Within B3LYP-D4/C-PCM with no outer waters, the neutral complex [MoO2(C6H5O2)2] in water (distorted octahedral, singlet, ligand bound by 2 phenolic O and 2 phenolic OH, protonated at coordinated phenolic O ×2; ligand, in any protonation state: catecholate) is found to have a largest harmonic wavenumber of 3747 1/cm.
Within ωB97M-V//ωB97X-D3(BJ), the product complex of the gas-phase reaction Hf(N(CH3)2)3Cp + Si(OH)(NH2)3 → Hf(OSi(NH2)3)(N(CH3)2)3 + CpH (singlet; second reactant: a molecular model of a silanol on nitride; surface modeled: silicon nitride) (remark: not checked against measurements) is found to have a H_rel (298 K, separated reactants as zero) of -45.9 kJ mol⁻¹.
a Ga dangling bond (backed by two As and one O) near the interface of Al2O3 on cation-terminated In0.5Ga0.5As(001) (0.5 Å into the In0.5Ga0.5As from interface 2, the lower cation-terminated (001) face of In0.5Ga0.5As against Al2O3, total charge 0, reaction: Ga• + HCl → Ga-Cl + H) was studied in LC-ωPBE (remark: one path at one site in one model; the dangling bond's spin starts on another atom; the released atom ends up bonded, not free; not checked against measurements), where its EIS − E(DB⁰) − E(HCl, gas) equals 0.05 eV, its ETS − E(DB⁰) − E(HCl, gas) equals 0.22 eV and its reaction energy at infinite separation of reactants and products equals 0.26 eV.
Cl_O in amorphous In-Ga-Zn-O (In:Ga:Zn = 4:2:3) (O site coordinated by one Ga (1.82 Å), two Zn (1.97, 2.02 Å) and one In (2.26 Å) in the pristine host) was studied in DD-PBE0 (remark: a learned potential made the glass; not checked against measurements; one site in one model; includes a lasting rearrangement of the glass), where its transition level ε(+/−) measured down from the CBM equals -0.44 eV.
Within HSE06 ΔSCF on r²SCAN+rVV10 geometries, a C atom (in C4H10Al; bonded to 3 H and C; 1.5 Å above the adsorbate-free surface's top heavy atom) of the adsorbed product of the step O-H* + AlEt3 → O-AlEt2* + C2H6 on α-cristobalite SiO2(101) with 4.9 Q³ silanols/nm² (at a coverage of 0.61/nm²) (remark: not checked against measurements; the product may have lower forms) is found to have a C 1s chemical shift ΔEb against C with 3 H and one C as neighbours in a free triethylaluminium (TEAl) molecule of -0.88 eV.
The etch step (*Ge)GeCl3 → *GeCl + GeCl2(g) (GeCl2 leaving; once the site has reacted with 2 HCl) on mono-Cl-terminated Ge(100)-(2×1) (one Cl bonded to each dimer atom) (simulation cell with a 1.28 nm² cross-section parallel to the surface) was studied in HSE06-D3(BJ)//r²SCAN+rVV10 with a ωB97M-V cluster correction (remark: not checked against measurements; includes the strain of a crowded layer), where its reaction energy with the adsorbed products as the final state equals 0.03 eV.
Within PBEsol (partly with r²SCAN force constants) + T-matrix and Boltzmann transport, a sodium atom occupying an indium lattice site in bixbyite In2O3 (In site with C2 symmetry, neutral charge state, defect concentration 1 × 10²⁰ cm⁻³) (remark: the same calculation in r2SCAN missed its lab check) is found to have a mean phonon-defect scattering rate at 0.5 THz (force-constant perturbation only) of 0.12 ns⁻¹, a mean phonon-defect scattering rate at 1 THz (force-constant perturbation only) of 2.2 ns⁻¹, a mean phonon-defect scattering rate at 1.5 THz (force-constant perturbation only) of 15 ns⁻¹, a mean phonon-defect scattering rate at 2 THz (force-constant perturbation only) of 57 ns⁻¹, a mean phonon-defect scattering rate at 3 THz (force-constant perturbation only) of 110 ns⁻¹ and a mean phonon-defect scattering rate at 4 THz (force-constant perturbation only) of 93 ns⁻¹.
Within PBE0-D3(BJ)//ωB97X-D3(BJ), the gas-phase dissociative electron attachment e⁻ + IrBr(CO)3 → Ir(CO)3 + Br⁻ (remark: not checked against measurements) is found to have a thermochemical threshold at 0 K of 0.21 eV.